Computed values

HSE06 (relaxed in HSE06) predicts that O_i in a-In₂O₃ (E_F at the CBM, referenced to ½O₂) (remark: a learned potential made the glass; not checked against measurements, and a related check on crystals missed) has a σ(E_f) over sites, q = -1 of 0.30 eV and a σ(E_f) over sites, q = -2 of 0.30 eV. HSE06 (relaxed in HSE06) predicts that single hydrogen atom at an oxygen vacancy site in amorphous In-Hf-Zn oxide, cation ratio In:Hf:Zn = 3:1:2 (Fermi energy set to the CBM, with respect to ½O₂ and ½H₂) (remark: a learned potential made the glass; not checked against measurements; some of its traps are shallow in r2SCAN, and may ionise in a larger cell; at some sites another trap is over 1 eV lower) has a σ(E_f) over sites, q = -1 of 0.80 eV. HISS gives interstitial H in amorphous In-Ta oxide (In:Ta = 5:1) (Fermi level at the conduction band minimum, against ½H2) (remark: a learned potential made the glass; not checked against measurements; single trapped electrons weren't searched, and may be lower in hybrids; some of its traps are shallow in r2SCAN, and may ionise in a larger cell) a σ(E_f) over sites, q = -1 of 0.52 eV. DD-PBE0 gives Cl_O in amorphous In-Ga oxide (In:Ga = 1:1) (Fermi energy set to the CBM, with respect to ½Cl₂ and ½O₂) (remark: a learned potential made the glass; not checked against measurements) a σ(E_f) over sites, q = +1 of 0.36 eV. DD-PBE0 gives interstitial H in amorphous In-Al-Zn oxide (In:Al:Zn = 3:1:2) (Fermi level at the conduction band minimum, against ½H2) (remark: a learned potential made the glass; not checked against measurements) a σ(E_f) over sites, q = +1 of 0.27 eV and a site-to-site spread (1σ) in the formation energy of the -1 state with only the hydride counted for the -1 state of 0.25 eV. r2SCAN meta-GGA gives an O vacancy holding one H in amorphous Ga-Sn-Zn oxide (Ga:Sn:Zn = 1:2:4) (Fermi level at the conduction band minimum, against ½O2 and ½H2) (remark: a learned potential made the glass; not checked against measurements) a σ(E_f) over sites, q = +1 of 0.36 eV. r2SCAN meta-GGA predicts that hydrogen interstitial (H_i) in amorphous In-Sn oxide with In:Sn = 5:1 (E_F at the CBM, referenced to ½H₂) (remark: a learned potential made the glass; not checked against measurements; some of its traps are shallow in r2SCAN, and may ionise in a larger cell) has a σ(E_f) over sites, q = -1 of 0.60 eV. HISS predicts that vacant O site in amorphous Sn–Zn oxide (Sn:Zn = 1:1) (E_F at the CBM, referenced to ½O₂) (remark: a learned potential made the glass; not checked against measurements) has a σ(E_f) over sites, q = +2 of 0.76 eV. HISS predicts that an O vacancy in amorphous In-Ga-Sn-Zn oxide (In:Ga:Sn:Zn = 2:1:1:2) (E_F at the CBM, referenced to ½O₂) (remark: a learned potential made the glass; not checked against measurements) has a σ(E_f) over sites, q = +2 of 0.82 eV. HSE06 hybrid DFT predicts that chlorine interstitial (Cl_i) in amorphous In-Zn oxide with In:Zn = 2:1 (E_F at the CBM, referenced to ½Cl₂) (remark: a learned potential made the glass; not checked against measurements) has a σ(E_f) over sites, q = -1 of 0.26 eV. r2SCAN meta-GGA gives interstitial chlorine in amorphous indium gallium zinc oxide (In:Ga:Zn = 2:3:1) (E_F at the CBM, referenced to ½Cl₂) (remark: a learned potential made the glass; not checked against measurements) a σ(E_f) over sites, q = -1 of 0.57 eV. HSE06 hybrid DFT gives single hydrogen atom at an oxygen vacancy site in amorphous In-Ga-Sn oxide, cation ratio In:Ga:Sn = 4:1:1 (Fermi energy set to the CBM, with respect to ½O₂ and ½H₂) (remark: a learned potential made the glass; not checked against measurements; some of its traps are shallow in r2SCAN, and may ionise in a larger cell; at some sites another trap is over 1 eV lower) a σ(E_f) over sites, q = -1 of 0.56 eV. DD-PBE0 gives chlorine substituting for oxygen in amorphous indium gallium zinc oxide (In:Ga:Zn = 4:2:3) (Fermi energy set to the CBM, with respect to ½Cl₂ and ½O₂) (remark: a learned potential made the glass; not checked against measurements; some of its traps are shallow in r2SCAN, and may ionise in a larger cell) a σ(E_f) over sites, q = -1 of 0.77 eV. HSE06 hybrid DFT predicts that F on O's site in amorphous Ga-Zn oxide (Ga:Zn = 1:2) (Fermi level at the conduction band minimum, against ½F2 and ½O2) (remark: a learned potential made the glass; not checked against measurements) has a σ(E_f) over sites, q = +1 of 0.31 eV. HSE06 (relaxed in HSE06) gives vacant O site in amorphous In–Sb oxide (In:Sb = 5:1) (E_F at the CBM, referenced to ½O₂) (remark: a learned potential made the glass; not checked against measurements) a σ(E_f) over sites, q = +2 of 0.62 eV. r2SCAN meta-GGA gives F_O in amorphous Ga-Zn oxide (Ga:Zn = 1:1) (Fermi energy set to the CBM, with respect to ½F₂ and ½O₂) (remark: a learned potential made the glass; not checked against measurements; some of its traps are shallow in r2SCAN, and may ionise in a larger cell) a σ(E_f) over sites, q = -1 of 0.34 eV.